HSE06 on r2SCAN geometries gives an O atom (bonded to 2 In and 1 Ga; to 3 In and 1 Ga without the defect; 2.73 Å from the defect) at an O vacancy (charge 0; the missing O was bonded to 1 In and 2 Ga; nearest metals In at 1.3 Å, Ga at 1.8 Å, Ga at 2.4 Å, In at 3.3 Å and Zn at 3.5 Å) in a-InGaZnO (In:Ga:Zn = 2:3:1) (remark: such values missed their lab check; a learned potential made the glass) a nuclear quadrupole coupling constant C_Q of ¹⁷O of 4.81 MHz.
HSE06 predicts that C_Se in the top Se plane paired with the nearest-site C_Se in the bottom plane of free-standing ML 2H-WSe2 (remark: such values missed their lab check) has a (2-/1-) double acceptor level above the valence band of 1.81 eV, a (2-/1-) double acceptor level below the conduction band of 0.27 eV and a vacuum-aligned ε(-1/-2) of -3.67 eV.
ωB97M-V/SMD//B3LYP-D4 predicts that B–O bond cleavage in B(OH)2-OSi(OH)3 (a borosilicate glass cluster model) by HF2⁻ in aqueous solution (1 M etchant, no further explicit water, associative path) (remark: this method missed its lab check; with so few waters the separated reactants lie too high, so the etchant seems too reactive) has an electronic complexation energy (reactant complex minus separated reactants) of -60.1 kJ/mol, an electronic energy of the first saddle point (B–F bond making with H transfer) relative to the separated-reactant asymptote of -27.4 kJ/mol, a ΔE_el(separated reactants → intermediate adduct) of -62.2 kJ/mol, a ΔE(TS2, B–O cleavage + H transfer) vs. separated reactants of 1.4 kJ/mol and a product complex (PC) electronic energy relative to infinitely separated reactants of -87.0 kJ/mol.
PBEsol on r2SCAN geometries predicts that one impact of a neutral 50 eV Ar atom on p(2×2) buckled-dimer model of the bare Si0.5Ge0.5(100) surface (incident at 55° from the normal, on a line that passes 1.65 Å from Ge at the top and 1.99 Å from Ge 1.5 Å below the top, slab at 0 K, at the moment of the greatest force on the projectile) (remark: not checked against measurements; one trajectory, not a mean) has a potential energy referenced to the undisturbed surface and a distant projectile of 10.11 eV.
r2SCAN+rVV10 gives wurtzite AlN with 25% Y on the cation sublattice, the Y atoms filling neighboring basal planes in turn (mechanically free, Al36Y12N48 cell, lowest of the unconstrained pathways found for reversing the polarization of 48 formula units) (remark: not checked against measurements) a ferroelectric switching barrier of 37.7 meV per formula unit.
RPBE predicts that the Si vacancy on the Si-terminated (001) surface of C11b MoSi2 (ideal surface with the energetically preferred termination) (remark: not checked against measurements; this ideal face wouldn't be stable in equilibrium; may not be converged with the cell's size) has an E_f^eff at 300 °C (relative to stoichiometric bulk) of 0.32 eV.
RPBE ΔSCF on r2SCAN+rVV10 geometries gives a Si atom (in Cl2HSi; bonded to H and 2 Cl, and to Al of the surface) of reacted SiHCl3 (split into Cl2HSi (on Al) and Cl (on Al)) on clean Al(111) surface (surface coverage 0.91 nm⁻²) (remark: its lab check passed, but had no case like this; other products may be lower) a Si 2p3/2 binding energy (referenced to the Fermi level, calibrated to one measured line) of 101.01 eV.
r2SCAN predicts that an O atom (bonded to 3 Ga; to 1 In and 3 Ga without the defect; 3.93 Å from the defect) at an O vacancy (charge +2; the missing O was bonded to 1 In and 2 Ga; nearest metals Ga at 2.5 Å, In at 2.7 Å, In at 3.4 Å, Ga at 3.6 Å and Ga at 3.7 Å) in amorphous indium-gallium oxide (1:5 In:Ga) (remark: such values missed their lab check; a learned potential made the glass; includes a lasting rearrangement of the glass) has a nuclear quadrupole coupling constant C_Q of ¹⁷O of 5.40 MHz and an asymmetry η_Q of the quadrupole coupling tensor of 0.17.
r2SCAN gives an O atom (bonded to 4 Zn at 1.92 to 2.11 Å) (the lower in coupling of 2 such) in amorphous In-Zn oxide (In:Zn = 1:5) (defect-free, quenched sample 6) (remark: such values missed their lab check; a learned potential made the glass; the sign means little, as η is near 1) a nuclear quadrupole coupling constant C_Q of ¹⁷O of 2.33 MHz and an asymmetry η_Q of the quadrupole coupling tensor of 0.93.
binary-encounter-Bethe (BEB) theory on Hartree-Fock orbitals with an ωB97M-V threshold predicts that gaseous NMe2 (name: dimethylaminyl radical) (remark: not checked against measurements; its ionization threshold is unsure) has a total electron ionization cross section at 12 eV of 0.231 Å².
harmonic transition-state theory on rev-vdW-DF2 gives the reaction Ni(CH2CHCH2)(Cp)* + H* → Ni(Cp)* + CH3CHCH2* on Ni(111) (remark: this method missed its lab check on barriers; the program warned about an electronic state; the path may rise further; only an estimate, as no saddle converged) a log₁₀(k_1/s⁻¹), forward step, per site with θ = 1 for each adsorbed reactant, T = 200 °C of 3.5, a log₁₀(k_1/s⁻¹), forward step, per site with θ = 1 for each adsorbed reactant, T = 300 °C of 5.1, a log₁₀(k_1/s⁻¹), forward step, per site with θ = 1 for each adsorbed reactant, T = 400 °C of 6.2 and a common logarithm of the rate constant of the back reaction in s⁻¹ per site, at 300 °C and unit coverages of -5.0.
r2SCAN+rVV10 gives the reaction O-H* + InMe3 → O-InMe2* + CH4 (first ligand exchange) on GaN(0001) with 0.75 ML OH and 0.25 ML H2O on the uppermost Ga atoms (ML per top Ga) (1.05 nm² slab cell) (remark: other bonds change too; the polar slab has an unscreened field) a bond distance of the new In-O bond in the product state of 2.19 Å.
r2SCAN ΔSCF on r2SCAN+rVV10 geometries predicts that a C atom (in CH3Cl3W; bonded to 3 H and W) of the adsorbed product of the step O-WCl4* + AlMe3 → O-WMeCl3* + AlMe2Cl (earlier: WCl5 binds at O-H and loses Cl as HCl) on α-cristobalite SiO2(101) surface with 4.9 single silanol groups per nm² (surface coverage 0.61 nm⁻²) (remark: not checked against measurements; the product may have lower forms) has a C 1s XPS chemical shift vs. gas-phase Al(CH3)3 (its C bonded to 3 H and Al) of 0.07 eV, a C 1s BE shift (initial-state only, vs. C bound to 3 H and Al in Me3Al gas) of 1.19 eV and a relaxation part of the C 1s core-level binding-energy shift relative to C with 3 H and Al neighbors in isolated gas-phase trimethylaluminum of -1.12 eV.
rev-vdW-DF2 predicts that I in place of one Si atom 5.1 Å below the Si/Ti-terminated Ti5Si3(0001) surface (remark: this method missed its lab check on pure metals; run without spin, though it may be magnetic) has an E_f(I_Si) vs. HI(g) − 0.5 H2(g) and solid Si of 2.23 eV.
CCSD(T) with measured sublimation enthalpies predicts that the reaction Ru(dmbd)(CO)3(g) + 17/3 O3(g) → Ru(s) + 6 CO2(g) + 3 CO(g) + 5 H2O(g) (dmbd: 2,3-dimethylbutadiene) has a 298 K reaction enthalpy of -44.30 eV.
LAK on r2SCAN geometries gives an O atom (bonded to 2 In and 2 Ga; 3.35 Å from the defect) at an O vacancy (charge +2; the missing O was bonded to 1 In and 2 Ga; nearest metals Ga at 2.1 Å, In at 2.1 Å, Ga at 2.2 Å, Ga at 2.6 Å and Ga at 3.4 Å) in amorphous indium-gallium oxide (1:2 In:Ga) (remark: such values missed their lab check; a learned potential made the glass) a nuclear quadrupole coupling constant C_Q of ¹⁷O of -3.60 MHz.
RPBE on rescaled r2SCAN geometries predicts that the C_i-O_i defect pair in ruthenium monoaluminide (RuAl) (#221) (CsCl prototype, 108-site cell, d = 4.21 Å, non-overlapping host neighbour shells, C neighbours: 2 Al + 4 Ru, O neighbours: 2 Al + 2 Ru) (remark: not checked against measurements) has a binding energy of the complex (positive if association is favoured) of 0.004 eV.
ωB97M-V//r2SCAN+rVV10 predicts that the reaction Zn(tfac)* + F* + Htfac(g) → Zn(tfac)2* + HF(g) (tfac = trifluoroacetylacetonate) at a top Zn atom (originally bonded to 5 F) on (110) facet of ZnF2 (lateral cell area of 1.65 nm²) (remark: not checked against measurements; a state may be metastable) has an energy of reaction for ligand uptake of 0.13 eV.
r2SCAN predicts that the sulfur–boron complex (S_Si–B_Si) in elemental silicon (Si) (total magnetic moment 0 μB for q = +1 and 1 μB for q = 0) (remark: such energies were too low in their lab check) has a vertical emission energy for radiative electron capture at charge state +1 of 0.22 eV, a vertical optical ionization energy, electron to the conduction band, initial charge state 0 of 0.29 eV, a vertical photoluminescence energy for hole capture at charge 0 of 0.49 eV and an E_opt (vertical), hole photoionization to the valence band from charge +1 of 0.55 eV.
r2SCAN+rVV10 predicts that the band of the antisymmetric N-H stretch of NH2 bonded to Mo and N (one mode per cell) at the reacting site after the step N2H4 → NHNH2* + H* (N2H4 dissociates at a bond to H) on clean Mo(110) surface (lateral cell size 1.1 nm²) (remark: such values missed their lab check in r2SCAN+rVV10; the product may have lower forms) has a band position (harmonic approximation) of 3442 cm-1, a Morse-corrected vibrational frequency of 3270 cm-1 and a harmonic wavenumber with deuterium substituted for hydrogen of 2542 cm-1.
r2SCAN gives GaP (space group F-43m) doped with 3.9×10²⁰ cm⁻³ Te occupying 1.56% of the P sublattice (periodically repeated neutral dopants, lattice constants fixed at the undoped r2SCAN values, no SOC) (remark: the same calculation in HSE06 missed its lab check) an optical effective mass of the undoped host in the rigid-band approximation at the same electron concentration of 0.396 m_0 and a ħω_p (unscreened, undoped host in the RBA, equal electron density) of 1.16 eV.
r2SCAN gives Ge on La's site next to interstitial O in hexagonal La2O3 (P-3m1) (in its lowest form at each charge) (remark: the pair may not be bound; not checked against measurements) a relaxation volume ΔV_rel of the +1 charge state, Fermi energy at the valence band edge of 0.2 Å^3, a relaxation volume ΔV_rel of the +1 charge state, Fermi energy at the conduction band edge of 0.5 Å^3, a formation energy shift per percent of tensile biaxial (001) strain, q = +1, at E_F = E_V of 227 meV/%, a minimum ∂E_form/∂ε over orientations, uniaxial tension along [100] with lateral relaxation, charge state +1, Fermi level at E_v of -31 meV/% and a maximum strain derivative of the defect formation energy over orientations, uniaxial tension along [100], charge state +1, Fermi level at the VBM of 82 meV/%.
r2SCAN+rVV10 predicts that the removal of one surface atom as Rh(g) on S-covered Rh(100) at a coverage of 10.5 S atoms/nm², starting from the clean surface (lateral cell area of 1.15 nm²) (remark: not checked against measurements; a rebuilt layer, which a real surface needn't reach; an upper bound; r2SCAN+rVV10's magnetism here may be an artefact) has an energy required for removal at the least strongly held site found, any ligands being taken from the surface of 6.47 eV.
HSE06 on r2SCAN geometries gives a Zn atom (bonded to 4 O; 3.30 Å from the defect) at an O vacancy with one H 3.6 Å away (charge -1; as H on metal; the missing O was bonded to 4 Zn; the metals nearest to the vacant site are Zn at 1.6 Å, In at 1.6 Å, Zn at 1.9 Å, Zn at 3.3 Å and Zn at 3.5 Å) in a-InGaZnO (In:Ga:Zn = 1:3:6) (remark: such values missed their lab check; a learned potential made the glass; metals trap two of the electrons, and in HSE06 such forms are almost never as stable as charge +1) a ⁶⁷Zn NQCC (C_Q) of -15.3 MHz.
r2SCAN with a full core hole predicts that an O atom (neighbours Zn at 1.93 Å (which has 4 O), Zn at 1.94 Å (4 O), Zn at 1.99 Å (4 O), Zn at 2.00 Å (4 O)) in amorphous In-Zn oxide (In:Zn = 1:2) (defect-free, quenched sample 6, 1 eV broadening, energy scale calibrated to ZnO's measured peak) (remark: such values missed their lab check; a learned potential made the glass) has an oxygen K-edge XAS onset (0.25 Mb cross-section threshold) of 532.44 eV, an intensity-weighted mean energy of the O K-edge absorption (528–548 eV) of 538.71 eV, an energy of the 1st of 2 peaks in the oxygen K-edge X-ray absorption spectrum of 534.5 eV and an E_peak (O K-edge XAS, 2nd of 2 peaks) of 536.4 eV.
PBE0-D3(BJ) on r2SCAN+rVV10 geometries gives the reaction Ge-Se + HCl → Ge-Cl + H-Se of one molecule with one Ge-Se bond in non-crystalline GeSe2 (local geometry of one site selected for a low transition state: Ge–Se 2.5 Å, Ge–Se–Ge 93°, 3 Se nearest neighbours at the attacked Ge, 2 Ge at the leaving Se) (remark: not checked against measurements; a learned potential made the glass) a pre-reactive complex energy relative to the separated reactants (free molecule and empty glass) of -0.44 eV.
HSE06 gives a bismuth-vacancy complex (V_Ge–Bi_Ge) in germanium (Ge) (at the measured lattice, charge -2, spin 1/2, about Cs symmetry, nucleus: Ge with 3 Ge at 2.47 to 2.52 Å, with the most spin, mean of 2 alike) (remark: probably depends on the cell's size; sensitive to the k-mesh; the isotropic part lacks core polarization) an isotropic hyperfine coupling A_iso of the ⁷³Ge nucleus of -137 MHz and an anisotropic ⁷³Ge hyperfine coupling constant b (A∥ = a + 2b) of -7.19 MHz.
HSE06-D3(BJ)//r2SCAN+rVV10 gives the etch step (*C)3CH + H(g) → (*C)2CH2 + *C• (H• breaking the C-C back bond) on diamond(111) fully capped with H (one H per top C, 1.0 ML) (periodic slab with a lateral area of 0.88 nm²) (remark: this method missed its lab check on barriers; a lower path may exist; semilocal DFT tends to lower or remove radicals' barriers) a reaction barrier measured from the adsorbed initial state of 2.22 eV, a relative TS energy (separated reactants = 0) of 2.23 eV, a reverse barrier of 0.61 eV and a largest energy rise from any state to a later one on the reaction profile (overall barrier) of 2.23 eV.
PBEsol on rescaled r2SCAN geometries gives an interstitial helium atom (He_i) in trinickel silicide (Ni3Si) (#221) (ground-state configuration, 3 Ni and 1 Si around He, gaseous He as reservoir) (remark: not checked against measurements) a dissolution energy neglecting zero-point vibrations of 4.98 eV and a heat of solution with the ZPE correction calculated in r2SCAN of 5.09 eV.
optB88-vdW on rescaled r2SCAN+rVV10 geometries gives decohesion between adjacent (0001) planes in molybdenum(IV) selenide (MoSe2) (#194) (2H stacking, split between two selenium planes initially separated by 3.24 Å) (remark: not checked against measurements) a relaxed W_sep (1×1 cell, total for the two surfaces) of 0.367 J/m², a rigid decohesion energy (sum over both surfaces, no relaxation) of 0.367 J/m² and a critical cleavage stress σ_c (rigid blocks, estimated at the separation where the r2SCAN+rVV10 stress peaks) of 1.56 GPa.
HSE06 gives a substitutional platinum impurity at the titanium site (Pt_Ti) in rutile titania (#136) (charge -1, spin 1/2, about D2h symmetry, nucleus: Ti with 6 O at 1.91 to 2.01 Å, 2.95 Å from the atom with the most spin, mean of 2 alike) (remark: hardly checked against measurements for such a metal; the orbital term is left out, and may be large) an axial component of the ⁴⁷Ti hyperfine tensor, (A∥ − a_iso)/2 of -0.39 MHz.
ωB97M-V/C-PCM//B3LYP-D4 predicts that aqueous HO2⁻ oxidizing the Si-Si bond of the silicon model cluster SiH3-SiH3 (pathway other than the lowest located, oxidation via two or more elementary steps, 4 additional waters treated explicitly, 1 molar etchant) (remark: this method missed its lab check) has a Gibbs free energy of activation ΔG‡ at 25 °C for the greatest climb from the reactants or any previously reached minimum of 51.2 kJ/mol.